Computed values

Crystal; Space group; Case; Method; Result
tetragonal Ru-Pt-Ag-Al compound Ru₂PtAgAl₂; P4mm; at the lattice parameters of Ru₂PtCuAl₂; DFT-PBE; "average distance from each atom to its closest neighbor 2.576 Å; avg. NN distance at the Ag site (13 neighbors) 2.800 Å"
trigonal NbSnTe₄ (niobium tin telluride); P3m1; at the lattice parameters of VSnTe₄; PBE+D3(BJ); "average distance from each atom to its closest neighbor 2.864 Å; avg. NN distance at the Nb site (6 neighbors) 2.828 Å"